Task: estimate the r²SCAN result for a (100)-oriented surface of La2Rh2Au (space group P4/mbm) (11.1-Å-thick slab).
Answer: avg. NN distance r_NN 2.749 Å, height difference between the highest and lowest nuclei in the film 10.45 Å and minimum distance between any two atoms 2.603 Å